Q: What does transition-state theory on r²SCAN+rVV10 give for the reaction SiMe2(nBu)(NMe2) → SiMe2(nBu)* + NMe2* (SiMe2(nBu)(NMe2) = butyl(dimethylamino)dimethylsilane) on bare Cu(111) (1.48 nm² cell, gas at 10 Pa) (remark: this method missed its lab check on sticking probabilities; the product can fall back, so it assumes a further step that takes 1 s; with estimated vibrations)?
A: The log10 of the net rate per site in s⁻¹, ignoring competing reactions (150 °C) is -9.9, the log10 of the net rate per site in s⁻¹, ignoring competing reactions (250 °C) is -8.6, the log10 of the net rate per site in s⁻¹, ignoring competing reactions (350 °C) is -9.4 and the log10 of the net rate per site in s⁻¹, ignoring competing reactions (450 °C) is -10.4.

Task: estimate the ωB97M-V//r²SCAN+rVV10 result for the reaction Hf(NEtMe)4 → HfC12H32N4(H)* (in which the surface's O-H bond parts, with what it took from the surface in brackets; Hf(NEtMe)4 = tetrakis(ethylmethylamido)hafnium) at a full inhibitor layer of butylphosphonic acid (bound by BuPO3H2 + OH* → PC4H10O3* + H2O; 3.3 per nm²) on a-HfO₂ (6.7 OH/nm²) (1.19 nm² supercell) (remark: not checked against measurements; one patch of a glass that a learned potential made).
Answer: reaction energy (from the separated reactants to the adsorbed products) -0.14 eV

Q: What does HSE06 on r²SCAN geometries give for a Zn atom (bonded to 4 O; 3.88 Å from the defect) at interstitial H (charge -1; as H on metal; nearest metals Zn at 1.7 Å, Ga at 1.8 Å, Zn at 2.7 Å, Ga at 2.9 Å and Zn at 3.0 Å) in InGaZnO₄ in the amorphous state (remark: such values missed their lab check; a learned potential made the glass; usually not the lowest form at this charge)?
A: The quadrupole coupling C_Q of ⁶⁷Zn is 41.3 MHz.

Q: What does r²SCAN + spin-orbit coupling + Boltzmann transport with a constant mean free path give for ScAu2 (I4/mmm) (r2SCAN structure) (remark: the same calculation in r2SCAN missed its lab check; the mean Hall coefficient's sign depends on the scattering that is assumed)?
A: The ordinary weak-field Hall coefficient at 295 K (negative if electron-like) (field along a) is -1.09 ×10⁻¹⁰ m³/C, the ordinary weak-field Hall coefficient at 295 K (negative if electron-like) (field along c) is 3.19 ×10⁻¹⁰ m³/C and the ordinary weak-field Hall coefficient at 295 K (negative if electron-like) (averaged over directions) is 0.338 ×10⁻¹⁰ m³/C.

Task: estimate the r²SCAN result for N_Si at the extrinsic Frank partial in Si (Fd3̄m, #227) (Burgers vector 1/3⟨111⟩, line along ⟨110⟩, fault plane (111), core structure: 5/7 ring, with every atom fourfold, one defect per 15.4 Å of line).
Answer: distance from N to its nearest atom (in the bulk, charge 0) 1.84 Å, Löwdin charge of N (in the bulk, charge 0) -0.86 e, Hirshfeld moment of N (in the bulk, charge 0) 0.07 μB and relaxation volume (in the bulk, charge 0) -18.7 Å³

Q: What does HISS give for an O vacancy holding one H in amorphous In-Ga-Zn oxide (In:Ga:Zn = 2:1:3) (mean over sites) (remark: a learned potential made the glass; not checked against measurements; leaves out sites that trap nothing, so probably too deep for the whole film; some of its traps are shallow in r2SCAN, and may ionise in a larger cell)?
A: The transition level below conduction band (+1/-1) is -0.52 eV and the transition level below conduction band (+1/-1, after any downhill hop at each charge) is -0.54 eV.

Q: What does HSE06 give for an N dangling bond (backed by three Al) near the interface of Al2O3 on Al0.25Ga0.75N(0001) (1.3 Å into the Al0.25Ga0.75N from interface 2, the N face, (000-1), of Al0.25Ga0.75N against Al2O3) (remark: one site in one model; shallow levels aren't counted)?
A: The stable charge with the Fermi level at the VBM of Al0.25Ga0.75N is 1 e and the stable charge with the Fermi level at the CBM of Al0.25Ga0.75N is -1 e.

Task: estimate the PBE0-D3(BJ) on r²SCAN+rVV10 geometries result for the reaction Si-N + H2 → Si-H + H-N of one molecule with one Si-N bond in non-crystalline SiBCN with 8 atom % H (represented by Si₂₈B₂₄N₅₄C₈H₁₀) (one site chosen for a low TS energy: bond length 1.86 Å, Si under attack bound to 3 N and 1 C, departing N bound to 3 Si at 107° and 119° from the bond) (remark: the same calculation in r2SCAN+rVV10 missed its lab check on reaction energies; the glass is a bond-switching model; this glass's gap and easiest reactions may be those of defects).
Answer: reaction energy (from the free gas and the empty glass, negative if favourable) -0.92 eV

Task: estimate the HSE06-D3(BJ)//r²SCAN+rVV10 with a CCSD(T) cluster correction result for the etch step (*Ge)2(*GeH)Si(OH) + HF(g) + H2O(g) → (*Ge)2(*GeH)SiF + H2O(g) + H2O(g) (HF replacing OH, with H2O as the proton's relay) on Si0.5Ge0.5(100), with OH on each dimer's Si and H on its Ge, on alternate sides of the row (at the Si that starts bonded to O at 1.66, Ge at 2.39, Ge at 2.39 and Ge at 2.46 Å, whose 1.66 Å bond breaks, 1.22 nm² cell) (remark: not checked against measurements; one random arrangement of the alloy).
Answer: co-adsorption energy of both molecules before reaction (negative if bound) -1.09 eV, reaction energy (from the separated reactants to the separated products) -0.35 eV, reaction energy (from the separated reactants to the adsorbed products, before desorption) -1.09 eV and desorption energy of both gaseous products 0.74 eV

Task: estimate the harmonic transition-state theory on optB88-vdW//rev-vdW-DF2 result for the elementary step CH₃CH₂CH₂CH₂* + * → CH₃CH₂CHCH₂* + H* on Ru(101̄5) (remark: the same calculation in rev-vdW-DF2 missed its lab check on barriers).
Answer: log10 of the forward rate constant in s⁻¹ (200 °C) 12.8, log10 of the forward rate constant in s⁻¹ (300 °C) 12.9, log10 of the forward rate constant in s⁻¹ (400 °C) 13.0 and log10 of the backward rate constant in s⁻¹ (300 °C, per site at unit coverages) 6.9

Q: What does HSE06 give for Nb on Ga's site in α-Ga2O3 (R-3c) (remark: a further charge may be stable)?
A: The highest stable charge is 2 e and the lowest stable charge is 0.00 e.

Task: estimate the RPBE//r²SCAN+rVV10 result for the reaction La* + 3 Cl* + Hhfac(g) → La vacancy + LaCl2(hfac)(g) + HCl(g) at a top La atom (originally bonded to 8 Cl) on (101̄0) facet of LaCl₃ (1.96 nm² surface cell) (remark: r2SCAN+rVV10 missed its lab check on which materials etch).
Answer: overall reaction energy per atom removed 1.79 eV

Q: What does transition-state theory on rev-vdW-DF2//r²SCAN+rVV10 give for the reaction MoCl5 → MoCl4* + Cl* at a full inhibitor layer of trimethoxy(propyl)silane (bound by Si(nPr)(OMe)3 → SiC6H15O3* + ½ H2; 1.8 per nm²), less one molecule per cell, on bare Pt(111) (1.67 nm² cell, gas at 10 Pa) (remark: not checked against measurements; its electronic state is in doubt; the product can fall back, so it assumes a further step that takes 1 s; with estimated vibrations)?
A: The log10 of the net rate per site in s⁻¹, ignoring competing reactions (250 °C) is 0.2, the log10 of the net rate per site in s⁻¹, ignoring competing reactions (400 °C) is 0.3 and the log10 of the net rate per site in s⁻¹, ignoring competing reactions (550 °C) is 0.4.

Task: estimate the PBEsol result for O atoms dispersed at random in the lattice interstices of Mo (Im3̄m, #229) (3.0 defects per 100 lattice sites).
Answer: density of states at the Fermi level 0.64 states/(eV atom)

Task: estimate the PBE0-D3(BJ) result for the gas-phase reaction BH2(OiPr) → BH + iPrOH (remark: not checked against measurements; the saddle lies below the separated products).
Answer: activation enthalpy at 298 K (one step) 451.3 kJ/mol and activation entropy at 298 K and 1 bar (one step) 11 J/(mol K)

Q: What does r²SCAN+rVV10 give for polar orthorhombic (Pca21) Hf0.5Zr0.5O2 with Ba on 3.12% of the cation sites and compensating vacancies on 1.56% of the O sites ((001) film at -3% biaxial strain, one quasi-random Zr16Hf15BaO63 cell)?
A: The effective coordination number of Ba is 6.9, the mean bond length of Ba is 2.575 Å, the effective coordination number of Hf is 6.7, the mean bond length of Hf is 2.106 Å, the effective coordination number of Zr is 6.6 and the mean bond length of Zr is 2.121 Å.